Calculated properties

According to r2SCAN+rVV10, the silver cadmium gallium sulfide AgCd2GaS4 (space group I-42m) has an elastic shear modulus of 18 GPa and an E-modulus of 49 GPa. At the r2SCAN meta-GGA level, the Cu2CdSiSeS3(001) surface (space group Cm) (remark: may be polar) shows a surface energy σ of 1.00 J m-2. At the r2SCAN+rVV10 level, gamma-Ca3(PO4)2 shows a heat of formation of -3.19 eV atom⁻¹. Measurements on Ca3(PO4)2 (phase not stated) find a formation enthalpy of -4137.6 kJ/mol, or -3.2987 eV/atom (298 K). According to r2SCAN+rVV10, the bismuth indium telluride BiIn3Te3 (space group Cm) has a density of 5.99 g/cm3, an energy relative to competing phases of 89 meV per atom and an E_coh per atom of 2.86 eV atom⁻¹. At the a fit to the RPA's screening (on r2SCAN's bands) level, wurtzite BeO shows a screening parameter of 1.54 Å⁻¹. At the r2SCAN meta-GGA level, the ordered NiGe0.75Si0.25(103) surface (space group P21/m) (no spin) shows a surface energy σ of 1.66 J m-2. According to r2SCAN meta-GGA, the titanium cobalt germanide TiCo4Ge3 (space group P4/mmm) has a magnetic moment of 0.49 μB/atom. At the r2SCAN for the defects, against the other code's G0W0 band edges level, KAgCO3 (space group Ibca) shows a p-type limit of EF − EV(G0W0) of 0.08 eV and an n-type Fermi-level limit below the G₀W₀ conduction band edge of 1.68 eV.